Crystal & Symmetry & System & Method & Remark & Surface energy per unit area [J m⁻²] & observed \\
\hline
Al2GaIn2As5 & Cm & (010) face, t_film = 8.3 Å & DFT (PBEsol) & - & 0.64 & - \\
rutile tin dioxide & P42/mnm & (001) face, t_film = 8.0 Å & vdW-DF-cx & - & 2.12 & - \\
rutile (titanium dioxide) & - & (001) face, t_film = 5.9 Å & PW91 & - & 0.97 & TiO2 (rutile, P42/mnm): mean surface energy 2.2 J/m² (surface enthalpy) \\
In4NAs3 & R3m & (11-20) face, t_film = 4.1 Å & DFT (PBEsol) & doubtful: it includes the strain energy of another functional's geometry & 0.38 & - \\
MoSi2-type Al2Fe & I4/mmm & (110) face, t_film = 4.2 Å & MEAM (force field) & - & 1.03 & - \\
Mo & Im-3m & (111) surface, 6.4 Å film & PET-OMAD-S (machine-learned potential) & - & 3.28 & Mo (bcc, Im-3m): mean surface energy 2.2 J/m² \\
indium (In) & P63/mmc & (10-10) face, t_film = 14.5 Å & DFT (PBEsol) & - & 0.41 & In (I4/mmm): mean surface energy 0.63 J/m² (generally measured just below melting point) \\
scandium oxide (Sc2O3) & C2/m & (100) face, t_film = 5.6 Å & rigid-ion Morse (force field) & - & 1.48 & - \\
MnP-type nickel monosilicide & - & (100) face, t_film = 13.0 Å & DFT (PBE) & - & 2.11 & - \\
SnZnAsSb & R3m & (11-20) face, t_film = 4.3 Å & DFT (r2SCAN) & - & 0.45 & - \\
delafossite CoPdO2 & R-3m & (11-20) face, t_film = 4.2 Å & DFT (PBEsol) & - & 1.73 & - \\
MgAgAs-type SnAuLu & - & (110) face, t_film = 9.3 Å & DFT (PBEsol) & - & 1.41 & - \\
AlZnScO4 & R3m & (11-20) face, t_film = 4.9 Å & DFT (PBEsol) & - & 0.80 & - \\
ScMg3 & Pm-3m & (111) face, t_film = 7.8 Å & PET-MAD-S 1.6 (machine-learned potential) & - & 0.93 & - \\
Cd3SeTe2 & Imm2 & (010) face, t_film = 13.5 Å & DFT (r2SCAN) & - & 0.26 & - \\
Al4P2AsSb & R3m & (11-20) surface, 6.0 Å film & DFT (PBEsol) & - & 0.81 & - \\
In2SeS & Pmn21 & (100) face, t_film = 4.1 Å & BLYP+D3 & doubtful: it includes the strain energy of another functional's geometry & 0.46 & - \\
CuPt-type AlInP2 & - & (11-20) face, t_film = 6.0 Å & DFT (PBEsol) & - & 0.84 & - \\
ZnTiO3 & Pna21 & (010) surface, 7.6 Å film & MACE-MPA-0 (machine-learned potential) & - & 1.03 & - \\
indium bismuthide (InBi) & P4/nmm & (100) face, t_film = 12.4 Å & PW91 & doubtful: it includes the strain energy of another functional's geometry & 0.39 & - \\
SnPbSSe & R3m & (11-20) face, t_film = 6.3 Å & PET-MAD-S 1.6 (machine-learned potential) & - & 0.45 & - \\
Ga3Al2P5 & R3m & (11-20) surface, 3.9 Å film & PET-MAD-S 1.6 (machine-learned potential) & - & 0.75 & - \\
fcc cobalt & - & (001) face, t_film = 8.7 Å & DFT (r2SCAN) & doubtful: it includes the strain energy of another functional's geometry & 2.48 & Co (Fm-3m): mean surface energy 2.282 J/m² (high temperature, near melting point) \\
CoAl2 & I4/mmm & (001) surface, 8.3 Å film & PET-OMat-S (machine-learned potential) & - & 1.30 & - \\
Cu3Ni2 & C2/m & (100) face, t_film = 10.8 Å & SevenNet-l3i5 (machine-learned potential) & - & 1.86 & - \\
Cr7W6 & R-3m & (10-11) face, t_film = 12.4 Å & PET-OMat-S (machine-learned potential) & - & 3.22 & - \\
HfGe2 & Cmcm & (001) surface, 3.8 Å film & DFT (PBE) & - & 1.24 & - \\
Cd3SSeTe & Imm2 & (010) face, t_film = 8.8 Å & Stillinger-Weber (force field) & - & 0.72 & - \\
α-strontium disilicide & - & (001) face, t_film = 9.7 Å & DFT (PBEsol) & - & 0.96 & - \\
Ga2Al2P3As & R3m & (11-20) surface, 3.9 Å film & DFT (PBE) & - & 0.59 & - \\
NaKGe7 & P3m1 & (11-20) face, t_film = 9.4 Å & PET-OMAD-S (machine-learned potential) & - & 0.51 & - \\
ScVAlAs & Pmn21 & (100) surface, 5.6 Å film & MACE-MPA-0 (machine-learned potential) & - & 1.02 & - \\